Simulation summary

Calculations on ScAl3GeO8 (space group Cm, monoclinic) with DFT-r2SCAN (remark: doubtful: the cell and its end members may not have kept one structure) yield an enthalpy of mixing ΔH_mix from the C2/m end members Al4GeO8 and Sc4GeO8 of 9.728 meV atom⁻¹.